Simulation summary

Sr₄Po₃S [Pm3̄m, cubic] was studied in r²SCAN (remark: without LO-TO splitting), where its maximum zone-center phonon frequency (no LO-TO splitting) equals 136 cm⁻¹.
IrIn₆ [P4/mmm, tetragonal] was studied in GGA-PBEsol (remark: without LO-TO splitting), where its maximum zone-center phonon frequency (no LO-TO splitting) equals 160 cm⁻¹.
Within GGA-PBEsol, LuTaC₂ [R3̄m, rhombohedral] is found to have a bulk resistivity at room temperature of 20.8 μΩ·cm.
Within PET-OMat-S (machine-learned potential), GeSi₆C [R3m, rhombohedral] (uniaxial [11̄00] strain of +1.6%) is found to have an average volume per atom of 18.5 Å³ per atom.